First-principles data

Compound, Symmetry, Theory, Calculated band gap [eV]
inverse spinel In2MgO4, "P4_122, No. 91", HSE06, 3.06
Ba2SeO5, "I4mm, No. 107", HSE06, 4.00